Relaxed structures from a DFT study of Ru on Mo's site beside an adatom of H in free-standing monolayer 2H-MoS2

They can include metastable forms and reference structures, such as a clean host or a free molecule. Learned potentials proposed many of the starting structures, and made any amorphous part.

A slab (HMo80RuS162, charge +1), relaxed in r2SCAN+rVV10:
244
Lattice="28.5506 0 0 -14.2753 24.7256 0 0 0 19" pbc="T T F"
S 3.178 1.835 7.317
S 6.353 1.832 7.331
S 9.525 1.832 7.344
S -0.021 1.878 7.319
S 1.581 4.598 7.333
S 4.763 4.586 7.331
S 7.938 4.583 7.339
S 3.172 7.332 7.346
S 6.349 7.332 7.344
S -12.66 23.768 7.319
S -9.502 23.796 7.333
S -6.339 23.807 7.346
S 12.696 1.834 7.357
S 15.869 1.835 7.372
S 19.042 1.835 7.391
S 22.215 1.832 7.414
S 25.369 1.79 7.444
S -1.603 4.574 7.38
S 11.111 4.582 7.352
S 14.282 4.582 7.366
S 17.453 4.581 7.382
S 20.622 4.577 7.397
S 23.788 4.564 7.405
S -3.181 7.319 7.384
S -0.008 7.329 7.36
S 9.524 7.331 7.352
S 12.696 7.33 7.364
S 15.866 7.328 7.377
S 19.035 7.325 7.387
S 22.203 7.32 7.392
S -4.764 10.069 7.382
S -1.592 10.071 7.37
S 1.584 10.076 7.357
S 4.761 10.078 7.353
S 7.936 10.079 7.357
S 11.109 10.078 7.366
S 14.28 10.076 7.377
S 17.449 10.074 7.384
S 20.618 10.071 7.387
S -6.349 12.818 7.382
S -3.177 12.818 7.374
S -0.002 12.82 7.365
S 3.174 12.823 7.361
S 6.349 12.825 7.364
S 9.523 12.825 7.372
S 12.693 12.824 7.382
S 15.862 12.822 7.387
S 19.031 12.82 7.386
S -7.937 15.566 7.382
S -4.763 15.565 7.373
S -1.588 15.567 7.367
S 1.588 15.57 7.366
S 4.764 15.572 7.37
S 7.938 15.573 7.379
S 11.11 15.573 7.391
S 14.275 15.571 7.396
S 17.441 15.569 7.391
S -9.527 18.311 7.383
S -6.35 18.311 7.37
S -3.174 18.313 7.365
S 0.002 18.316 7.366
S 3.178 18.319 7.372
S 6.354 18.321 7.386
S 9.527 18.324 7.402
S 12.694 18.323 7.414
S 15.846 18.319 7.405
S -11.116 21.051 7.38
S -7.932 21.054 7.36
S -4.758 21.059 7.357
S -1.583 21.062 7.361
S 1.592 21.065 7.37
S 4.768 21.068 7.386
S 7.945 21.071 7.41
S 14.235 21.075 7.444
S -3.167 23.81 7.353
S 0.006 23.812 7.364
S 3.18 23.814 7.379
S 6.357 23.814 7.402
S 11.124 21.085 7.455
S 9.547 23.817 7.455
S 12.704 23.818 7.522
Ru 0.117 0.067 8.759
Mo 6.344 0.004 8.893
Mo 9.517 0.003 8.903
Mo 12.689 0.002 8.913
Mo 15.861 0.002 8.927
Mo 19.032 0.003 8.945
Mo -1.581 2.747 8.946
Mo 4.761 2.749 8.88
Mo 7.932 2.749 8.893
Mo 11.104 2.749 8.906
Mo 14.275 2.749 8.921
Mo 17.446 2.749 8.938
Mo 1.582 2.755 8.87
Mo -3.174 5.493 8.946
Mo 0.003 5.495 8.912
Mo 3.175 5.492 8.893
Mo 6.347 5.495 8.893
Mo 9.519 5.496 8.903
Mo 12.69 5.496 8.916
Mo 15.861 5.496 8.931
Mo 19.032 5.496 8.945
Mo -4.76 8.24 8.942
Mo -1.586 8.239 8.927
Mo 1.588 8.24 8.909
Mo 4.761 8.241 8.903
Mo 7.933 8.242 8.906
Mo 11.104 8.242 8.916
Mo 14.275 8.242 8.929
Mo 17.447 8.242 8.939
Mo 20.619 8.241 8.945
Mo -6.346 10.988 8.94
Mo -3.173 10.987 8.931
Mo 0 10.987 8.919
Mo 3.174 10.988 8.912
Mo 6.346 10.988 8.913
Mo 9.518 10.988 8.921
Mo 12.69 10.988 8.931
Mo 15.861 10.988 8.939
Mo 19.033 10.989 8.942
Mo -7.932 13.736 8.94
Mo -4.76 13.736 8.932
Mo -1.586 13.735 8.924
Mo 1.587 13.735 8.919
Mo 4.76 13.735 8.92
Mo 7.932 13.735 8.927
Mo 11.104 13.734 8.937
Mo 14.276 13.735 8.945
Mo 17.446 13.736 8.945
Mo -9.519 16.484 8.942
Mo -6.347 16.484 8.931
Mo -3.173 16.484 8.924
Mo 0 16.484 8.921
Mo 3.174 16.484 8.924
Mo 6.346 16.483 8.933
Mo 9.518 16.481 8.945
Mo -11.106 19.231 8.945
Mo -7.933 19.232 8.927
Mo -4.76 19.232 8.919
Mo -1.587 19.232 8.919
Mo 1.587 19.232 8.924
Mo 4.76 19.232 8.936
Mo -12.687 21.982 8.946
Mo -9.515 21.981 8.912
Mo -6.345 21.981 8.909
Mo -3.173 21.98 8.912
Mo 0 21.98 8.92
Mo 3.172 21.98 8.933
Mo -11.098 24.718 8.87
Mo 22.2 0.007 8.975
Mo 20.619 2.75 8.958
Mo 23.793 2.746 8.98
Mo 22.205 5.494 8.954
Mo 12.691 16.481 8.958
Mo 15.86 16.483 8.954
Mo 7.932 19.231 8.955
Mo 11.106 19.222 8.974
Mo 14.274 19.233 8.98
Mo 6.345 21.979 8.955
Mo 9.51 21.975 8.992
Mo 12.681 21.989 9.059
Mo 11.108 24.713 9.059
S 0.013 1.772 10.401
S 3.171 1.831 10.424
S 6.341 1.837 10.444
S 1.595 4.566 10.45
S 4.762 4.573 10.444
S -9.523 23.824 10.45
S -12.734 23.85 10.401
S 9.513 1.835 10.456
S 12.683 1.833 10.469
S 15.852 1.833 10.484
S 19.022 1.834 10.503
S 22.193 1.842 10.53
S 25.393 1.864 10.548
S -1.567 4.588 10.488
S 7.929 4.578 10.452
S 11.098 4.578 10.464
S 14.268 4.579 10.479
S 17.439 4.58 10.494
S 20.613 4.585 10.509
S 23.793 4.592 10.517
S -3.166 7.33 10.495
S 0.011 7.324 10.472
S 3.178 7.318 10.456
S 6.346 7.321 10.456
S 9.514 7.322 10.464
S 12.684 7.323 10.476
S 15.856 7.325 10.489
S 19.029 7.328 10.5
S 22.205 7.331 10.503
S -4.756 10.076 10.494
S -1.58 10.073 10.481
S 1.591 10.069 10.469
S 4.76 10.067 10.465
S 7.929 10.067 10.469
S 11.099 10.067 10.479
S 14.272 10.069 10.489
S 17.445 10.072 10.496
S 20.619 10.075 10.498
S -6.342 12.822 10.493
S -3.169 12.821 10.485
S 0.003 12.819 10.476
S 3.173 12.816 10.472
S 6.343 12.814 10.475
S 9.513 12.812 10.484
S 12.686 12.813 10.494
S 15.861 12.816 10.499
S 19.035 12.82 10.498
S -7.927 15.569 10.494
S -4.756 15.57 10.485
S -1.585 15.569 10.478
S 1.586 15.566 10.477
S 4.756 15.562 10.481
S 7.926 15.558 10.491
S 11.099 15.556 10.503
S 14.277 15.558 10.509
S 17.451 15.565 10.503
S -9.51 18.319 10.495
S -6.342 18.321 10.481
S -3.173 18.319 10.476
S -0.002 18.316 10.477
S 3.168 18.312 10.484
S 6.337 18.307 10.496
S 9.507 18.298 10.513
S 12.692 18.299 10.529
S 15.874 18.309 10.516
S 11.076 21.019 10.549
S -11.085 21.074 10.488
S -7.927 21.073 10.472
S -4.76 21.069 10.469
S -1.59 21.066 10.472
S 1.58 21.063 10.481
S 4.747 21.06 10.497
S 7.91 21.05 10.526
S 14.31 21.059 10.548
S -6.348 23.819 10.456
S -3.177 23.814 10.465
S -0.007 23.812 10.475
S 3.161 23.81 10.491
S 6.324 23.81 10.513
S 9.465 23.808 10.549
S 12.55 23.729 10.837
H 11.622 23.194 11.683

A slab (HMo35RuS72, net moment 1 μB), relaxed in rev-vdW-DF2:
109
Lattice="19.0201 0 0 -9.5101 16.4719 0 0 0 19" pbc="T T F"
S -7.806 15.481 7.29
S 3.177 1.833 7.358
S 6.353 1.833 7.377
S 9.516 1.835 7.403
S 12.674 1.834 7.431
S -0.032 1.854 7.367
S -1.603 4.569 7.41
S 1.576 4.582 7.382
S 4.757 4.585 7.384
S 7.928 4.587 7.399
S 11.093 4.583 7.416
S 14.254 4.573 7.429
S -3.175 7.316 7.414
S -0.002 7.318 7.403
S 3.172 7.325 7.4
S 6.344 7.335 7.407
S 9.508 7.334 7.415
S 12.674 7.327 7.418
S -4.753 10.058 7.409
S -1.578 10.058 7.404
S 1.594 10.067 7.408
S 4.765 10.082 7.42
S 7.929 10.089 7.431
S 11.083 10.08 7.422
S -6.326 12.789 7.396
S -3.148 12.794 7.388
S 0.016 12.806 7.404
S 3.187 12.82 7.43
S -4.697 15.533 7.355
S -1.562 15.55 7.388
S 1.595 15.557 7.415
S 15.817 1.808 7.464
S 9.472 12.845 7.454
S 6.363 12.854 7.471
S 4.767 15.569 7.463
S 7.964 15.627 7.592
Ru 0.274 0.024 8.785
Mo 1.569 2.738 8.927
Mo 4.757 2.743 8.936
Mo -4.729 13.72 8.948
Mo -6.292 16.44 8.902
Mo -3.153 16.469 8.944
Mo 9.509 0.001 8.97
Mo 12.66 0.003 9.004
Mo 7.922 2.749 8.96
Mo 11.083 2.752 8.986
Mo 14.241 2.755 9.013
Mo 17.391 2.753 8.991
Mo -0.002 5.483 8.967
Mo 3.166 5.483 8.956
Mo 6.336 5.495 8.963
Mo 9.504 5.499 8.978
Mo 12.671 5.5 8.989
Mo 15.847 5.492 8.987
Mo -4.755 8.237 8.983
Mo -1.584 8.232 8.975
Mo 1.586 8.232 8.97
Mo 4.755 8.238 8.975
Mo 7.924 8.245 8.986
Mo 11.091 8.246 8.986
Mo -6.333 10.978 8.978
Mo -3.162 10.976 8.97
Mo 0.005 10.977 8.973
Mo 3.171 10.981 8.987
Mo 6.342 10.988 9.003
Mo 9.512 10.999 9.004
Mo -7.896 13.738 8.959
Mo -1.576 13.722 8.962
Mo 1.585 13.726 8.984
Mo 4.746 13.734 9.024
Mo 15.789 0.019 9.092
Mo 7.917 13.759 9.08
S -0.019 1.753 10.466
S 3.166 1.809 10.48
S 6.33 1.828 10.514
S 9.491 1.832 10.54
S 1.581 4.543 10.519
S 4.748 4.561 10.519
S 7.914 4.575 10.534
S 0.004 7.311 10.537
S 3.167 7.306 10.534
S 6.334 7.316 10.542
S -4.745 10.069 10.546
S -1.58 10.062 10.541
S 1.583 10.056 10.544
S -6.314 12.82 10.527
S -3.16 12.811 10.53
S -0.005 12.806 10.542
S -7.899 15.581 10.465
S -4.736 15.554 10.507
S -1.588 15.555 10.528
S 12.648 1.841 10.571
S 15.825 1.877 10.601
S -1.579 4.581 10.552
S 11.081 4.585 10.552
S 14.253 4.597 10.565
S -3.167 7.324 10.551
S 9.505 7.325 10.551
S 12.676 7.331 10.554
S 4.749 10.056 10.555
S 7.929 10.068 10.566
S 11.104 10.074 10.558
S 3.151 12.801 10.567
S 6.322 12.789 10.59
S 9.55 12.833 10.576
S 1.557 15.555 10.555
S 4.678 15.556 10.607
S 7.798 15.526 10.841
H 6.874 14.979 11.71

A slab (HMo80RuS162, net moment 1 μB), relaxed in r2SCAN+rVV10:
244
Lattice="28.5506 0 0 -14.2753 24.7256 0 0 0 19" pbc="T T F"
S -12.566 23.731 7.297
S 3.179 1.83 7.36
S 6.36 1.83 7.372
S 9.527 1.831 7.387
S 12.693 1.833 7.396
S 15.861 1.834 7.406
S 19.029 1.835 7.421
S 22.193 1.832 7.446
S -0.032 1.852 7.375
S -1.608 4.57 7.417
S 1.573 4.58 7.383
S 4.757 4.581 7.378
S 7.934 4.582 7.385
S 11.106 4.583 7.393
S 14.275 4.584 7.402
S 17.445 4.583 7.413
S 20.613 4.581 7.426
S 23.779 4.573 7.437
S -3.181 7.321 7.418
S -0.009 7.321 7.403
S 3.167 7.323 7.392
S 6.344 7.329 7.389
S 9.518 7.331 7.394
S 12.689 7.333 7.401
S 15.86 7.332 7.408
S 19.03 7.33 7.415
S 22.2 7.326 7.42
S -4.762 10.071 7.413
S -1.59 10.068 7.407
S 1.583 10.07 7.399
S 4.758 10.073 7.396
S 7.932 10.078 7.398
S 11.104 10.081 7.403
S 14.275 10.081 7.408
S 17.445 10.079 7.412
S 20.616 10.076 7.414
S -6.346 12.819 7.411
S -3.172 12.816 7.407
S 0 12.816 7.402
S 3.174 12.819 7.4
S 6.348 12.824 7.402
S 9.521 12.829 7.407
S 12.69 12.831 7.413
S 15.859 12.829 7.415
S 19.031 12.824 7.414
S -7.93 15.565 7.41
S -4.755 15.562 7.405
S -1.583 15.562 7.402
S 1.59 15.565 7.402
S 4.763 15.57 7.406
S 7.937 15.577 7.413
S 11.109 15.583 7.421
S 14.274 15.582 7.424
S 17.443 15.574 7.418
S -9.513 18.307 7.41
S -6.336 18.305 7.401
S -3.165 18.308 7.399
S 0.005 18.311 7.401
S 3.177 18.315 7.407
S 6.352 18.322 7.418
S 9.527 18.335 7.433
S 12.693 18.34 7.443
S 15.85 18.329 7.429
S -11.087 21.038 7.402
S -7.906 21.043 7.388
S -4.743 21.053 7.393
S -1.578 21.057 7.397
S 1.59 21.06 7.404
S 4.763 21.065 7.418
S 7.94 21.075 7.444
S -9.453 23.783 7.356
S -6.316 23.801 7.382
S -3.159 23.806 7.392
S 0.004 23.809 7.399
S 3.171 23.81 7.411
S 6.34 23.812 7.432
S 25.343 1.808 7.478
S 11.123 21.107 7.485
S 14.237 21.097 7.466
S 9.521 23.823 7.479
S 12.73 23.883 7.618
Ru 0.285 0.025 8.776
Mo 9.53 -0.001 8.944
Mo 1.571 2.738 8.918
Mo 4.764 2.742 8.92
Mo 7.936 2.747 8.936
Mo 11.104 2.749 8.947
Mo 3.168 5.484 8.94
Mo 6.343 5.492 8.939
Mo 9.516 5.496 8.946
Mo 4.756 8.237 8.947
Mo 7.929 8.242 8.949
Mo -9.484 21.969 8.938
Mo -6.327 21.972 8.945
Mo -11.047 24.691 8.893
Mo -7.904 24.721 8.929
Mo 12.692 0 8.952
Mo 15.856 0.001 8.961
Mo 19.018 0.002 8.976
Mo 22.176 0.003 9.008
Mo 14.271 2.75 8.957
Mo 17.437 2.752 8.969
Mo 20.602 2.753 8.988
Mo 23.765 2.756 9.012
Mo 26.919 2.756 8.989
Mo -0.004 5.487 8.957
Mo 12.686 5.498 8.954
Mo 15.855 5.5 8.963
Mo 19.024 5.501 8.974
Mo 22.195 5.503 8.983
Mo 25.372 5.497 8.981
Mo -4.762 8.244 8.973
Mo -1.589 8.239 8.965
Mo 1.584 8.236 8.953
Mo 11.101 8.246 8.954
Mo 14.271 8.247 8.961
Mo 17.442 8.248 8.968
Mo 20.614 8.247 8.972
Mo -6.346 10.99 8.969
Mo -3.172 10.987 8.965
Mo 0 10.985 8.958
Mo 3.172 10.985 8.953
Mo 6.344 10.988 8.954
Mo 9.516 10.992 8.958
Mo 12.687 10.995 8.963
Mo 15.858 10.995 8.967
Mo 19.031 10.994 8.969
Mo -7.93 13.736 8.968
Mo -4.756 13.734 8.964
Mo -1.584 13.732 8.959
Mo 1.588 13.733 8.957
Mo 4.759 13.735 8.958
Mo 7.931 13.739 8.962
Mo 11.103 13.743 8.969
Mo 14.275 13.744 8.973
Mo 17.446 13.741 8.971
Mo -9.512 16.482 8.969
Mo -6.339 16.479 8.962
Mo -3.167 16.479 8.958
Mo 0.003 16.48 8.957
Mo 3.174 16.481 8.96
Mo 6.345 16.484 8.967
Mo 9.519 16.49 8.977
Mo 12.692 16.494 8.985
Mo 15.862 16.492 8.979
Mo -11.092 19.226 8.97
Mo -7.918 19.224 8.957
Mo -4.749 19.226 8.954
Mo -1.581 19.227 8.955
Mo 1.587 19.228 8.959
Mo 4.757 19.23 8.97
Mo 7.928 19.234 8.987
Mo 11.105 19.24 9.004
Mo 14.281 19.249 9.002
Mo -12.655 21.988 8.956
Mo -3.164 21.975 8.95
Mo 0.002 21.976 8.956
Mo 3.167 21.977 8.966
Mo 6.334 21.979 8.987
Mo 9.502 21.986 9.026
Mo 25.308 0.019 9.097
Mo 12.68 22.008 9.082
S -0.018 1.755 10.445
S -12.655 23.834 10.442
S 3.175 1.81 10.456
S 6.346 1.829 10.484
S 9.517 1.832 10.498
S 12.684 1.833 10.508
S 15.849 1.833 10.518
S 19.01 1.835 10.533
S 1.585 4.547 10.495
S -1.581 4.588 10.533
S 4.757 4.564 10.488
S 7.928 4.576 10.495
S 11.098 4.58 10.505
S 14.266 4.582 10.514
S 17.434 4.584 10.524
S 20.603 4.591 10.537
S 23.778 4.603 10.548
S -3.172 7.332 10.53
S 0.004 7.319 10.512
S 3.172 7.311 10.501
S 6.342 7.319 10.5
S 9.512 7.325 10.505
S 12.683 7.328 10.512
S 15.853 7.331 10.52
S 19.025 7.334 10.527
S 22.199 7.338 10.533
S -4.758 10.077 10.525
S -1.583 10.072 10.518
S 1.589 10.066 10.51
S 4.758 10.066 10.506
S 7.928 10.07 10.509
S 11.099 10.074 10.514
S 14.27 10.077 10.52
S 17.443 10.079 10.524
S 20.616 10.08 10.526
S -6.342 12.822 10.523
S -3.168 12.819 10.519
S 0.003 12.816 10.514
S 3.173 12.815 10.511
S 6.343 12.817 10.513
S 9.515 12.82 10.518
S 12.687 12.823 10.524
S 15.86 12.824 10.526
S 19.034 12.824 10.525
S -7.924 15.567 10.522
S -4.752 15.566 10.517
S -1.582 15.564 10.514
S 1.587 15.563 10.514
S 4.757 15.563 10.517
S 7.928 15.565 10.523
S 11.102 15.569 10.532
S 14.278 15.571 10.534
S 17.452 15.571 10.528
S -9.501 18.315 10.523
S -6.333 18.313 10.514
S -3.165 18.312 10.512
S 0.001 18.311 10.513
S 3.168 18.31 10.519
S 6.336 18.309 10.53
S 9.509 18.31 10.543
S 15.877 18.321 10.54
S -11.069 21.069 10.507
S -7.91 21.061 10.504
S -4.748 21.06 10.506
S -1.583 21.059 10.51
S 1.58 21.059 10.517
S 4.743 21.057 10.53
S -9.485 23.806 10.483
S -6.33 23.809 10.496
S -3.168 23.809 10.505
S -0.005 23.808 10.512
S 3.155 23.808 10.524
S 6.306 23.808 10.547
S 22.17 1.844 10.56
S 25.352 1.882 10.588
S 12.697 18.318 10.553
S 11.082 21.04 10.58
S 7.905 21.053 10.556
S 14.318 21.085 10.562
S 9.431 23.809 10.599
S 12.557 23.778 10.835
H 11.653 23.242 11.703

A slab (HMo35RuS72, charge -1), relaxed in rev-vdW-DF2:
109
Lattice="19.0201 0 0 -9.5101 16.4719 0 0 0 19" pbc="T T F"
S -7.732 15.44 7.265
S -0.058 1.824 7.432
S 3.167 1.824 7.393
S 6.348 1.833 7.406
S 9.507 1.837 7.434
S -1.612 4.574 7.439
S 1.565 4.563 7.427
S 4.745 4.584 7.423
S 7.918 4.593 7.434
S -3.173 7.318 7.449
S 0 7.308 7.447
S 3.169 7.32 7.443
S 6.338 7.342 7.446
S -1.566 10.05 7.438
S -4.742 10.053 7.439
S 1.601 10.063 7.447
S -6.301 12.773 7.42
S -3.126 12.78 7.411
S 0.029 12.798 7.436
S -4.656 15.516 7.367
S -1.545 15.542 7.413
S 1.594 15.553 7.446
S 12.653 1.836 7.466
S 15.78 1.829 7.498
S 11.082 4.592 7.45
S 14.242 4.587 7.465
S 9.5 7.346 7.451
S 12.669 7.338 7.452
S 4.768 10.089 7.462
S 7.928 10.105 7.471
S 11.082 10.091 7.454
S 3.194 12.824 7.471
S 6.368 12.877 7.515
S 9.471 12.869 7.488
S 4.759 15.579 7.499
S 8.007 15.699 7.71
Ru 0.436 0 8.823
Mo -6.25 16.404 8.913
Mo 12.646 0 9.041
Mo 1.544 2.721 8.97
Mo 4.75 2.736 8.966
Mo 7.913 2.75 8.99
Mo 11.068 2.758 9.017
Mo 14.211 2.77 9.048
Mo 17.328 2.775 9.028
Mo -3.175 5.501 9.024
Mo -0.011 5.473 9.009
Mo 3.156 5.476 8.998
Mo 6.327 5.497 8.999
Mo 9.495 5.508 9.011
Mo 12.659 5.514 9.022
Mo -4.753 8.24 9.016
Mo -1.582 8.23 9.012
Mo 1.586 8.229 9.011
Mo 4.752 8.241 9.016
Mo 7.919 8.256 9.023
Mo 11.086 8.258 9.019
Mo -6.321 10.973 9.007
Mo -3.15 10.97 9
Mo 0.012 10.972 9.009
Mo 3.173 10.983 9.027
Mo 6.343 11.003 9.044
Mo 9.518 11.018 9.036
Mo -7.861 13.745 8.972
Mo -4.701 13.708 8.967
Mo -1.563 13.714 8.99
Mo 1.586 13.725 9.02
Mo -3.134 16.461 8.966
Mo 0 16.47 9
Mo 15.741 0.06 9.137
Mo 4.746 13.747 9.067
Mo 7.919 13.785 9.118
S -0.074 1.7 10.476
S 3.164 1.786 10.503
S 6.326 1.821 10.539
S -6.293 12.817 10.547
S -4.703 15.539 10.528
S -7.82 15.561 10.515
S 9.48 1.833 10.569
S 12.624 1.845 10.604
S 15.781 1.907 10.645
S 1.569 4.522 10.561
S -1.592 4.584 10.6
S 4.741 4.552 10.552
S 7.906 4.577 10.565
S 11.07 4.593 10.583
S 14.237 4.614 10.597
S -3.169 7.328 10.587
S 0.003 7.305 10.575
S 3.164 7.301 10.574
S 6.332 7.32 10.579
S 9.501 7.335 10.584
S 12.671 7.343 10.586
S -4.736 10.07 10.579
S -1.573 10.059 10.576
S 1.586 10.055 10.584
S 4.752 10.063 10.594
S 7.935 10.084 10.6
S 11.107 10.088 10.589
S -3.144 12.803 10.558
S 0.001 12.802 10.576
S 3.153 12.805 10.606
S 6.33 12.81 10.632
S 9.564 12.863 10.6
S -1.579 15.548 10.556
S 1.549 15.553 10.592
S 4.657 15.566 10.657
S 7.8 15.58 10.853
H 6.898 15.022 11.735

A slab (HMo80RuS162, charge -1), relaxed in r2SCAN+rVV10:
244
Lattice="28.5506 0 0 -14.2753 24.7256 0 0 0 19" pbc="T T F"
S -12.491 23.688 7.264
S -0.062 1.818 7.433
S 3.169 1.817 7.383
S 6.359 1.826 7.384
S 9.53 1.83 7.399
S 12.695 1.833 7.414
S 15.857 1.835 7.432
S -1.623 4.575 7.444
S 1.555 4.557 7.421
S 4.743 4.575 7.404
S 7.927 4.582 7.403
S 11.102 4.586 7.413
S 14.271 4.588 7.426
S 17.438 4.588 7.442
S -0.015 7.311 7.443
S 3.156 7.312 7.427
S 6.334 7.326 7.417
S 9.511 7.335 7.419
S 12.684 7.339 7.426
S 15.854 7.339 7.436
S 19.024 7.337 7.447
S -4.762 10.074 7.446
S -1.589 10.066 7.442
S 1.581 10.063 7.436
S 4.753 10.069 7.431
S 7.927 10.08 7.429
S 11.099 10.088 7.433
S 14.269 10.09 7.438
S 17.44 10.087 7.443
S 20.614 10.082 7.446
S -6.343 12.818 7.441
S -3.168 12.813 7.438
S 0.004 12.812 7.437
S 3.175 12.816 7.436
S 6.347 12.826 7.438
S 9.519 12.837 7.442
S 12.687 12.842 7.446
S 15.856 12.838 7.446
S 19.03 12.829 7.444
S -7.923 15.56 7.436
S -4.746 15.555 7.431
S -1.574 15.556 7.432
S 1.596 15.561 7.435
S 4.767 15.57 7.443
S 17.444 15.579 7.447
S -9.5 18.297 7.43
S -6.32 18.293 7.42
S -3.151 18.298 7.421
S 0.015 18.304 7.429
S 3.183 18.312 7.441
S -11.06 21.019 7.416
S -7.879 21.025 7.395
S -4.723 21.041 7.405
S -1.565 21.05 7.417
S 1.596 21.056 7.432
S -9.408 23.762 7.354
S -6.291 23.79 7.388
S -3.146 23.8 7.405
S 0.01 23.805 7.422
S 3.168 23.808 7.44
S 19.018 1.836 7.453
S 22.169 1.834 7.482
S 25.303 1.828 7.511
S 20.603 4.587 7.459
S 23.765 4.587 7.474
S -3.186 7.327 7.452
S 22.194 7.336 7.453
S 7.94 15.585 7.452
S 11.109 15.597 7.459
S 14.272 15.594 7.457
S 6.355 18.326 7.457
S 15.852 18.338 7.456
S 9.531 18.35 7.474
S 12.694 18.359 7.481
S 4.764 21.063 7.453
S 7.942 21.084 7.487
S 11.127 21.135 7.529
S 14.235 21.123 7.496
S 6.329 23.811 7.467
S 9.508 23.835 7.518
S 12.769 23.955 7.735
Ru -13.826 24.72 8.806
Mo 4.761 2.729 8.936
Mo 7.936 2.742 8.948
Mo -9.45 21.954 8.944
Mo -11 24.653 8.892
Mo -7.878 24.709 8.934
Mo 12.696 -0.002 8.97
Mo 15.852 0 8.987
Mo 19.007 0.001 9.01
Mo 22.156 0.001 9.047
Mo 1.544 2.715 8.952
Mo 11.103 2.749 8.963
Mo 14.267 2.752 8.979
Mo 17.427 2.755 8.998
Mo 20.584 2.759 9.021
Mo 23.733 2.771 9.049
Mo 26.853 2.775 9.023
Mo -0.016 5.474 8.995
Mo 3.155 5.47 8.972
Mo 6.335 5.486 8.961
Mo 9.51 5.496 8.965
Mo 12.68 5.501 8.976
Mo 15.847 5.505 8.99
Mo 19.014 5.508 9.005
Mo 22.181 5.515 9.017
Mo 25.367 5.509 9.017
Mo -1.593 8.24 9.002
Mo 1.58 8.23 8.989
Mo 4.749 8.23 8.979
Mo 7.922 8.241 8.976
Mo 11.094 8.249 8.981
Mo 14.265 8.253 8.989
Mo 17.435 8.255 8.997
Mo 20.607 8.256 9.005
Mo 23.784 8.251 9.008
Mo -6.347 10.994 9.001
Mo -3.171 10.988 8.999
Mo 0 10.982 8.994
Mo 3.17 10.982 8.989
Mo 6.34 10.987 8.987
Mo 9.512 10.996 8.99
Mo 12.682 11.002 8.994
Mo 15.854 11.003 8.997
Mo 19.027 11 9
Mo -7.927 13.737 8.996
Mo -4.751 13.732 8.993
Mo -1.58 13.73 8.992
Mo 1.59 13.73 8.992
Mo 4.759 13.734 8.994
Mo 7.931 13.743 8.998
Mo 17.446 13.747 9.001
Mo 11.102 13.753 9.004
Mo 14.273 13.753 9.005
Mo -9.503 16.48 8.995
Mo -6.329 16.474 8.986
Mo -3.159 16.474 8.985
Mo 0.008 16.476 8.988
Mo 3.176 16.48 8.995
Mo 6.346 16.488 9.005
Mo 9.521 16.501 9.015
Mo 12.694 16.509 9.021
Mo 15.865 16.501 9.009
Mo -11.074 19.218 8.991
Mo -7.899 19.214 8.974
Mo -4.734 19.218 8.972
Mo -1.573 19.222 8.979
Mo 1.591 19.225 8.99
Mo 4.757 19.23 9.006
Mo 7.928 19.241 9.027
Mo 11.108 19.26 9.045
Mo 14.29 19.268 9.031
Mo -12.616 21.994 8.961
Mo -6.305 21.961 8.954
Mo -3.152 21.969 8.966
Mo 0.006 21.973 8.98
Mo 3.165 21.976 8.998
Mo 6.328 21.982 9.025
Mo -4.732 24.719 8.953
Mo 25.26 0.061 9.142
Mo 9.499 22.002 9.07
Mo 12.682 22.037 9.12
S -0.073 1.696 10.448
S 3.176 1.783 10.468
S 6.349 1.817 10.493
S 9.516 1.827 10.51
S 12.679 1.831 10.526
S 15.839 1.834 10.544
S 1.571 4.52 10.53
S 4.75 4.546 10.509
S 7.923 4.567 10.512
S 11.091 4.578 10.523
S 14.258 4.584 10.537
S -0.001 7.31 10.547
S 3.165 7.298 10.534
S 6.336 7.309 10.527
S 9.506 7.321 10.529
S 12.676 7.33 10.537
S 15.845 7.336 10.547
S 1.587 10.061 10.546
S 4.755 10.059 10.54
S 7.924 10.067 10.539
S 11.095 10.076 10.543
S 14.265 10.082 10.548
S 0.005 12.814 10.548
S 3.174 12.812 10.547
S 6.343 12.816 10.548
S -7.916 15.568 10.549
S -4.745 15.564 10.545
S -1.577 15.562 10.544
S 1.589 15.561 10.547
S -9.484 18.313 10.545
S -6.318 18.308 10.535
S -3.157 18.308 10.536
S 0.005 18.308 10.542
S -11.041 21.065 10.517
S -7.885 21.051 10.518
S -4.734 21.054 10.522
S -1.579 21.056 10.532
S 1.579 21.057 10.546
S -12.569 23.814 10.482
S -9.443 23.788 10.49
S -6.31 23.799 10.505
S -3.161 23.804 10.52
S -0.008 23.807 10.536
S 18.995 1.838 10.566
S 22.143 1.848 10.596
S 25.308 1.91 10.632
S -1.597 4.59 10.578
S 17.423 4.589 10.553
S 20.59 4.598 10.57
S 23.762 4.62 10.582
S -3.178 7.34 10.566
S 19.016 7.341 10.557
S 22.19 7.348 10.566
S -4.76 10.083 10.558
S -1.584 10.072 10.554
S 17.437 10.085 10.553
S 20.612 10.087 10.557
S -6.34 12.825 10.553
S -3.166 12.82 10.551
S 9.514 12.824 10.552
S 12.685 12.83 10.556
S 15.859 12.832 10.556
S 19.033 12.83 10.554
S 4.758 15.563 10.553
S 7.93 15.571 10.56
S 11.105 15.58 10.567
S 14.281 15.583 10.566
S 17.456 15.578 10.556
S 3.168 18.309 10.553
S 6.336 18.313 10.568
S 9.514 18.323 10.582
S 12.707 18.339 10.585
S 15.886 18.335 10.566
S 4.738 21.057 10.566
S 7.903 21.061 10.596
S 11.09 21.065 10.621
S 14.336 21.116 10.582
S 3.145 23.807 10.555
S 6.289 23.809 10.586
S 9.408 23.82 10.649
S 12.555 23.83 10.851
H 11.68 23.28 11.736
